compound & space group & system & method & remark & result \\
\hline
h-BN & P63/mmc & Be on B's site, at the measured lattice, charge 0, spin 1/2, about C2v symmetry, nucleus: N with 2 B at 1.41 Å and 1 Be at 1.54 Å, 2.69 Å from the atom with the most spin, mean of 2 alike & r²SCAN on HSE06 geometries & - & quadrupolar coupling constant C$_{Q}$ for nitrogen-14 -2.41 MHz; Voronoi spin population of the atom 0.067 electrons \\
AlN & - & Pd$_{Al}$ defect, charge +2, spin 1/2, about Cs symmetry, nucleus: N with 3 Al at 1.96 Å and 1 Pd at 2.00 Å, 2.0 Å from the atom with the most spin & r²SCAN on HSE06 geometries & - & quadrupolar coupling constant C$_{Q}$ for nitrogen-14 5.07 MHz; Voronoi spin population of the atom 0.015 electrons \\
θ-Al$_{2}$O$_{3}$ & - & N$_{O}$-V$_{Al}$ associate, charge -3, spin 1/2, on the Al site with 4 O at a mean 1.77 Å and the O site with 3 Al at a mean 1.83 Å, about Cs symmetry, nucleus: N with 2 Al at 1.92 Å, part of the defect and with the most spin & r²SCAN on HSE06 geometries & - & quadrupolar coupling constant C$_{Q}$ for nitrogen-14 5.16 MHz; Voronoi spin population of the atom 0.896 electrons \\
β-Si$_{3}$N$_{4}$ & - & Al$_{Si}$-Mg$_{Si}$ associate, charge 0, spin 1/2, about C1 symmetry, nucleus: N with 2 Si at 1.65 to 1.66 Å and 1 Mg at 1.91 Å, 3.11 Å from the atom with the most spin & r²SCAN on HSE06 geometries & - & quadrupolar coupling constant C$_{Q}$ for nitrogen-14 1.17 MHz; Voronoi spin population of the atom 0.067 electrons \\
Si$_{2}$N$_{2}$O & Cmc2$_{1}$ & Mn$_{Si}$ defect, charge 0, spin 3/2, about C1 symmetry, nucleus: N with 2 Si at 1.71 to 1.72 Å and 1 Mn at 1.82 Å, 1.82 Å from the atom with the most spin & r²SCAN on HSE06 geometries & - & quadrupolar coupling constant C$_{Q}$ for nitrogen-14 -2.39 MHz; Voronoi spin population of the atom 0.034 electrons \\
MgO & Fm-3m & N on O's site next to Ti on Mg's site, charge +2, spin 1/2, about C2v symmetry, nucleus: N with 1 Ti at 2.00 Å and 5 Mg at 2.18 to 2.25 Å, part of the defect and with the most spin & r²SCAN on HSE06 geometries & - & quadrupolar coupling constant C$_{Q}$ for nitrogen-14 5.83 MHz; Voronoi spin population of the atom 0.711 electrons \\
ferroelectric orthorhombic HfO$_{2}$ & - & Al$_{Hf}$-N$_{O}$ associate, charge -1, spin 1/2, on the O site with 3 Hf at a mean 2.10 Å, about C1 symmetry, nucleus: N with 1 Al at 1.97 Å and 2 Hf at 2.22 to 2.23 Å, part of the defect and with the most spin & r²SCAN on HSE06 geometries & the electron may be partly the host's own & quadrupolar coupling constant C$_{Q}$ for nitrogen-14 5.64 MHz; Voronoi spin population of the atom 0.854 electrons \\
GaN & - & Au$_{i}$ defect, charge +2, spin 1/2, about Cs symmetry, nucleus: N with 4 Ga at 1.92 to 1.95 Å, 2.91 Å from the atom with the most spin, mean of 2 alike & HSE06 & the sign means little, as η is near 1 & quadrupolar coupling constant C$_{Q}$ for nitrogen-14 0.45 MHz; EFG asymmetry parameter η 0.98 \\